DFT results

DFT (PBEsol) run on Al₂Co₃Nb₄Ni₃ [Pm] finished: computed band gap = 0.0 eV
hybrid DFT (HSE06) run on CuGa₄ [P3₁21] finished: computed band gap = 0.0 eV
hybrid DFT (HSE06) run on CdCs₂GeTe₄ [I4̄2m] finished: computed band gap = 1.6 eV
HSE06+D3(BJ) run on S₇Se₃Sn₃Ta₂ [Cm] finished: computed band gap = 0.4 eV
GFN1-xTB (tight binding) run on C₇GeSiSn [Cm] finished: computed band gap = 0.5 eV
HLE17 run on AlIrPdZr (110) surface [F4̄3m], film 9.0 angstroms in thickness finished: computed band gap = 0.0 eV
MS1 run on F₆Na₂Ti [P3̄1m] finished: computed band gap = 5.5 eV
hybrid DFT (HSE06) run on tetragonal CeC2 [I4/mmm], (110) surface, 7.9 Å film finished: computed band gap = 0.0 eV; vs experimental value: bulk CeC2 (CaC2 type, I4/mmm): band gap 0 eV (metallic, no gap)
HSEsol run on W2MoCrN4 [P-6m2], (11-20) surface, 7.0 Å film finished: computed band gap = 0.0 eV
hybrid DFT (HSE06) run on HgTl (110) surface [Pm3̄m], film 8.0 angstroms in thickness finished: computed band gap = 0.0 eV
revTPSS run on SrSiO3 [R-3m] finished: computed band gap = 4.8 eV
HSEsol run on Al2BP2As [I-4m2], (100) surface, 5.5 Å film finished: computed band gap = 0.0 eV
hybrid DFT (HSE06) run on Pt₂RhZn (101̄0) surface [R3̄m], film 7.9 angstroms in thickness finished: computed band gap = 0.0 eV
DFT (PBEsol) run on As₂Si₂TaV [P4mm] finished: computed band gap = 0.0 eV
HSE12s run on Ag₈Y₃, (001)-cut slab, approximately 11 Å thick, {210} in cubic notation, with gold replacing the outermost silver finished: computed band gap = 0.0 eV
hybrid DFT (HSE06) run on Nb₃Pt₂Ti₄, (101̄0)-cut slab, ca. 8 Å thick, in the ordered crystal's own setting, outermost Pt sites occupied by Au finished: computed band gap = 0.0 eV
HSE12s run on CuNi₅ (110) surface [P4/mmm], film 3.5 angstroms in thickness finished: computed band gap = 0.0 eV
DFT (PBEsol) run on As₃Ga₄In₂Sb₃ (101̄0) surface [P31m], film 6.4 angstroms in thickness finished: computed band gap = 0.6 eV
HSE06@PBE run on ordered BaSe₀.₅S₁.₅ [P1] finished: computed band gap = 2.0 eV
HISS run on CrNbTe₅ [P2₁/m] finished: computed band gap = 0.0 eV
r2SCAN+rVV10 run on CoFeNi₂ (112̄0) surface [P3̄m1], film 7.4 angstroms in thickness finished: computed band gap = 0.0 eV
DFT (r2SCAN) run on CaVGe3 [P63/mmc], (10-10) surface, 5.3 Å film finished: computed band gap = 0.0 eV
HISS run on Hf2CoNi6 [C2/m], (001) surface, 11.9 Å film finished: computed band gap = 0.0 eV
hybrid DFT (HSE06) run on Co₄Sn₆Y (001) surface [I4̄2m], film 9.3 angstroms in thickness finished: computed band gap = 0.0 eV
hybrid DFT (HSE06) run on ordered RbAlSe₁.₅S₀.₅ [P1] finished: computed band gap = 3.8 eV
hybrid DFT (HSE06) run on Ca5ZnIn4, (110) film, about 8 Å thick, with Tl for the outermost In finished: computed band gap = 0.0 eV
TASK run on Pb2CdI6 [P-31m] finished: computed band gap = 3.5 eV
HSE12 run on GeTe₂ (110) surface [I4̄2d], film 8.3 angstroms in thickness finished: computed band gap = 0.6 eV; vs experimental value: GeTe2 (phase not stated): optical gap 0.81 eV (film, annealed at 160 °C, partly crystallised, Tauc plot)
DFT (PBEsol) run on ordered Ga₀.₆Al₀.₄As [I4̄m2] finished: computed band gap = 0.9 eV; vs experimental value: Ga0.6Al0.4As (alloy, F-43m): band gap 1.92 eV (film, 296 K, band-edge photoluminescence peak energy, composition by AES)
hybrid DFT (HSE06) run on AgTiZr (110) surface [P4/nmm], film 9.8 angstroms in thickness finished: computed band gap = 0.0 eV
BEEF-vdW run on NiSe [P3̄m1], atomically thin sheet, 2L finished: computed band gap = 0.0 eV
N12 run on AlC₂SiTi₄ (112̄0) surface [P6̄m2], film 4.5 angstroms in thickness finished: computed band gap = 0.0 eV